* orthorhombic Au1 F1 in Pnma, #62, T = 300 K: r2SCAN+rVV10 κL along a 2.5 W/mK, κL along b 24 W/mK, κ_lat (c axis) 2.2 W/mK
* orthorhombic O4 Sc2 Sr1 in Cmcm, #63, T = 300 K: DFT-r2SCAN phonon thermal conductivity 8.7 W/mK, phonon thermal conductivity of the isotopically pure crystal 8.7 W/mK, lattice thermal conductivity κL for 100 nm grains 5.9 W/mK, lattice contribution to the thermal diffusivity 3.3 mm²/s, constant-volume heat capacity 2.63 MJ/(m³ K), heat-capacity-weighted anharmonic linewidth (% of frequency) 1.9
* perovskite LuMnO₃, T = 600 K: r2SCAN+U κL along a 2.2 W/mK, κL along b 2.8 W/mK, κ_lat (c axis) 2.5 W/mK
* tetragonal O1 Pr1 Sb1 Zn1 in P4/nmm, #129, T = 600 K: DFT-r2SCAN phonon thermal conductivity 1.7 W/mK, phonon thermal conductivity of the isotopically pure crystal 1.7 W/mK, lattice thermal conductivity κL for 100 nm grains 1.4 W/mK, lattice contribution to the thermal diffusivity 0.90 mm²/s, constant-volume heat capacity 1.91 MJ/(m³ K), heat-capacity-weighted anharmonic linewidth (% of frequency) 5.6
* rhombohedral Nd1 Rb1 Te2 in R3̄m, #166, T = 300 K: r2SCAN+rVV10 κL along a 2.9 W/mK, κL along b 2.9 W/mK, κ_lat (c axis) 1.9 W/mK
* orthorhombic Cd1 Ce1 Cs1 Se3 in Cmcm, #63, T = 300 K: r2SCAN+rVV10 κL along a 1.8 W/mK, κL along b 0.54 W/mK, κ_lat (c axis) 1.1 W/mK
* tetragonal As4 Be1 Si2 Zn1 in I4̄, #82, T = 300 K: DFT-r2SCAN phonon thermal conductivity 39 W/mK, phonon thermal conductivity of the isotopically pure crystal 41 W/mK, lattice thermal conductivity κL for 100 nm grains 11 W/mK, lattice contribution to the thermal diffusivity 22 mm²/s, constant-volume heat capacity 1.77 MJ/(m³ K), heat-capacity-weighted anharmonic linewidth (% of frequency) 0.40
* Li3BP2O8 in P-1, at 600 K: DFT-r2SCAN κL along a 2.1 W/mK, κL along b 2.1 W/mK, κ_lat (c axis) 2.2 W/mK
* orthorhombic Ag2 O2 Pd1 in Immm, #71, T = 300 K: DFT-r2SCAN κL along a 9.4 W/mK, κL along b 4.0 W/mK, κ_lat (c axis) 0.75 W/mK
* Ca2NiPtO6 in P21/c, at 600 K: r2SCAN+U (remark: metallic, and in good metals electrons carry most of the heat; the lattice part leaves out scattering by electrons, so may be too high) κL along a 1.9 W/mK, κL along b 2.1 W/mK, κ_lat (c axis) 2.1 W/mK
* BaAuSF in Cmme, at 300 K: DFT-r2SCAN κL along a 3.0 W/mK, κL along b 2.7 W/mK, κ_lat (c axis) 1.7 W/mK
* tetragonal Co1 Ga1 Mg1 O4 in P4₁22, #91, T = 600 K: r2SCAN+U κL along a 21 W/mK, κL along b 21 W/mK, κ_lat (c axis) 23 W/mK